r2SCAN meta-GGA run on monoclinic MnPt2Se6 (space group C2/m) finished: magnetic moment per atom = 0.0 μB/atom
HSE06 with spin-orbit coupling where it matters, averaged at 300 K, over all directions run on chalcopyrite copper aluminum disulfide finished: average hole effective mass (HSE06) = 1.28 mₑ [measured: hole mass 1.1 m_e (single crystal, heavy holes, topmost valence band V1, from exciton translation mass 1.0-1.3, exciton reflectivity analysis)]